{"compound": "AgCoPO4", "space_group": "P-1", "method": "r2SCAN+U shifted to the HSE06 gap", "refractive index at long wavelengths": 1.84, "electronic permittivity": 3.39, "refractive index at 589 nm": 1.87, "birefringence at long wavelengths": 0.027, "birefringence at 589 nm": 0.030, "Abbe number": 42}